Simulation summary

Calculations on ScPuO4 in #166 with r2SCAN+U yield a mean Bader basin volume (Sc) of 8.6 Å³, a mean Bader basin volume (Pu) of 13.8 Å³ and a mean Bader basin volume (O) of 11.9 Å³.

Calculations on Ca2PdSi2 in #127 with DFT-r2SCAN yield a mean Bader basin volume (Ca) of 13.8 Å³, a mean Bader basin volume (Pd) of 26.3 Å³ and a mean Bader basin volume (Si) of 23.8 Å³.

Calculations on La4InN in #63 with DFT-r2SCAN yield a mean Bader basin volume (La) of 29.1 Å³, a mean Bader basin volume (In) of 43.3 Å³ and a mean Bader basin volume (N) of 14.7 Å³.

With DFT-r2SCAN, we obtain for Y14ScMg in #38 a mean Bader basin volume (Y) of 32.1 Å³, a mean Bader basin volume (Sc) of 31.9 Å³ and a mean Bader basin volume (Mg) of 34.6 Å³.

With DFT-r2SCAN, we obtain for Cs3Rb4Au5O2 in #71 a mean Bader basin volume (Cs) of 36.3 Å³, a mean Bader basin volume (Rb) of 28.3 Å³, a mean Bader basin volume (Au) of 43.1 Å³ and a mean Bader basin volume (O) of 15.9 Å³.

With DFT-r2SCAN, we obtain for SrZn12 in I4/mmm a mean Bader basin volume (Sr) of 17.9 Å³ and a mean Bader basin volume (Zn) of 15.7 Å³.

With DFT-r2SCAN, we obtain for KAcSnO4 in I4mm a mean Bader basin volume (K) of 17.2 Å³, a mean Bader basin volume (Ac) of 22.4 Å³, a mean Bader basin volume (Sn) of 9.7 Å³ and a mean Bader basin volume (O) of 14.6 Å³.

With DFT-r2SCAN, we obtain for Ba3In2Si4 in #12 a mean Bader basin volume (Ba) of 28.2 Å³, a mean Bader basin volume (In) of 25.0 Å³ and a mean Bader basin volume (Si) of 29.7 Å³.

Calculations on Lu3BiO3 in #12 with DFT-r2SCAN yield a mean Bader basin volume (Lu) of 13.6 Å³, a mean Bader basin volume (Bi) of 38.8 Å³ and a mean Bader basin volume (O) of 14.6 Å³.

With r2SCAN+rVV10, we obtain for C22H12N6NiS4 in P-1 a mean Bader basin volume (Ni) of 13.3 Å³, a mean Bader basin volume (C) of 9.9 Å³, a mean Bader basin volume (N) of 18.9 Å³, a mean Bader basin volume (H) of 5.6 Å³ and a mean Bader basin volume (S) of 27.3 Å³.

With DFT-r2SCAN, we obtain for SrMg2PtSi in #107 a mean Bader basin volume (Sr) of 19.5 Å³, a mean Bader basin volume (Mg) of 7.2 Å³, a mean Bader basin volume (Pt) of 41.4 Å³ and a mean Bader basin volume (Si) of 35.5 Å³.

With DFT-r2SCAN, we obtain for Sc12RhIn3 in #123 a mean Bader basin volume (Sc) of 16.4 Å³, a mean Bader basin volume (Rh) of 35.6 Å³ and a mean Bader basin volume (In) of 40.6 Å³.

With DFT-r2SCAN, we obtain for CoV3S8 in #186 a mean Bader basin volume (Co) of 9.0 Å³, a mean Bader basin volume (V) of 8.7 Å³ and a mean Bader basin volume (S) of 21.6 Å³.

Calculations on La7Ni5In6Ge3 in #174 with DFT-r2SCAN yield a mean Bader basin volume (La) of 23.3 Å³, a mean Bader basin volume (Ni) of 18.5 Å³, a mean Bader basin volume (In) of 26.6 Å³ and a mean Bader basin volume (Ge) of 24.2 Å³.

With DFT-r2SCAN, we obtain for Ba2RhRuO6 in C2/m a mean Bader basin volume (Ba) of 20.4 Å³, a mean Bader basin volume (Rh) of 11.3 Å³, a mean Bader basin volume (Ru) of 9.9 Å³ and a mean Bader basin volume (O) of 11.3 Å³.

With r2SCAN+rVV10, we obtain for Na3PaGe2Se6 in #12 a mean Bader basin volume (Na) of 9.6 Å³, a mean Bader basin volume (Pa) of 20.1 Å³, a mean Bader basin volume (Ge) of 18.1 Å³ and a mean Bader basin volume (Se) of 34.7 Å³.

With DFT-r2SCAN, we obtain for Sc2Ru3Sn in #65 a mean Bader basin volume (Sc) of 9.8 Å³, a mean Bader basin volume (Ru) of 20.5 Å³ and a mean Bader basin volume (Sn) of 16.6 Å³.

With DFT-r2SCAN, we obtain for Sc4Ag3 in I4/mmm a mean Bader basin volume (Sc) of 15.5 Å³ and a mean Bader basin volume (Ag) of 26.9 Å³.

Calculations on Y2ScZrBi4 in #10 with r2SCAN+rVV10 yield a mean Bader basin volume (Y) of 17.3 Å³, a mean Bader basin volume (Sc) of 12.9 Å³, a mean Bader basin volume (Zr) of 17.4 Å³ and a mean Bader basin volume (Bi) of 41.2 Å³.

With DFT-r2SCAN, we obtain for Na3Sc2AlO6 in C2/m a mean Bader basin volume (Na) of 7.8 Å³, a mean Bader basin volume (Sc) of 8.2 Å³, a mean Bader basin volume (Al) of 3.4 Å³ and a mean Bader basin volume (O) of 14.6 Å³.

With DFT-r2SCAN, we obtain for RbRh5S8 in C2/m a mean Bader basin volume (Rb) of 26.8 Å³, a mean Bader basin volume (Rh) of 14.1 Å³ and a mean Bader basin volume (S) of 20.9 Å³.

With DFT-r2SCAN, we obtain for LiNdSn in #186 a mean Bader basin volume (Li) of 3.8 Å³, a mean Bader basin volume (Nd) of 24.1 Å³ and a mean Bader basin volume (Sn) of 47.9 Å³.

With r2SCAN+rVV10, we obtain for C4H14CuK2N6O8 in #14 a mean Bader basin volume (K) of 19.3 Å³, a mean Bader basin volume (Cu) of 11.6 Å³, a mean Bader basin volume (C) of 4.0 Å³, a mean Bader basin volume (O) of 18.0 Å³, a mean Bader basin volume (N) of 13.9 Å³ and a mean Bader basin volume (H) of 2.6 Å³.

With DFT-r2SCAN, we obtain for SrAg2ZrF8 in #47 a mean Bader basin volume (Ag) of 19.6 Å³, a mean Bader basin volume (Sr) of 16.2 Å³, a mean Bader basin volume (Zr) of 9.8 Å³ and a mean Bader basin volume (F) of 13.7 Å³.